{"compound": "α-quartz SiO2(0001) with 9.7 geminal silanols per nm², after 6.3 exchanges per nm² of OH for Cl", "system": "one impact of a neutral 50 eV Ar atom, incident along the normal, aimed at a point 0.1 Å from the highest Si atom, on a line that passes 1.97 Å from Cl 2.7 Å above the top and 1.32 Å from H 1.7 Å above the top, slab at 0 K, at the moment of the greatest force on the projectile", "method": "r2SCAN", "remark": "not checked against measurements; one trajectory, not a mean", "potential energy U, with U = 0 for the slab at rest and the projectile infinitely far away [eV]": 21.50}
{"compound": "clean (100) surface of Si₀.₅Ge₀.₅ with a p(2×2) arrangement of buckled dimers", "system": "one impact of a neutral 50 eV Ar atom, incident along the normal, aimed at a point 0.1 Å from the highest atom, which is Ge, on a line that passes 0.09 Å from Ge at the top and 1.84 Å from Ge 1.7 Å below the top, slab at 0 K, at the moment of the greatest force on the projectile", "method": "r2SCAN+rVV10 on r2SCAN geometries", "remark": "not checked against measurements; one trajectory, not a mean", "potential energy U, with U = 0 for the slab at rest and the projectile infinitely far away [eV]": 31.20}